Simulation summary

r2SCAN, with faces that a learned potential relaxed and DFT didn't gives HfNbO4 (I41md) a formation energy of a 5 nm nanoparticle from MLIP-relaxed slabs (no DFT relaxation) of -3.075 eV atom⁻¹.

r2SCAN gives Zn$_{24}$Ga$_{23}$SbO$_{24}$N$_{24}$ (Cm) a volume per atom of 12 Å³/atom.

r2SCAN predicts that K$_{2}$AgP (Cmcm) has an incompressibility of 25 GPa.

HSE06 gives SrAlH$_{5}$ (Pnma) a computed bandgap of 4.2 eV.

r2SCAN+rVV10 gives Ta$_{2}$VSe$_{6}$ (C2/m) an E$_{exf}$ per unit area of 21.84 meV/Å^2.

r2SCAN, against HSE06's band edges gives Co on Pd's site in Sm2MgPdO6 (P21/c) (remark: 4f levels left out) a donor level below the CBM of 2.58 eV and a defect acceptor level above the valence band edge of 1.76 eV.

r2SCAN gives the (10-11) surface plane of Ba$_{8}$La$_{15}$SbO$_{32}$ (R-3m) (remark: may be polar) an E$_{surf}$ of 0.8 J/m².

the study of doping limits (r2SCAN, against HSE06's band edges) gives chalcopyrite ZnSiAs$_{2}$ (I-42d) a depth of the n-type pinning level below the bottom of the conduction band of 0.442 eV and a p-type doping limit relative to the valence band maximum of -0.37 eV.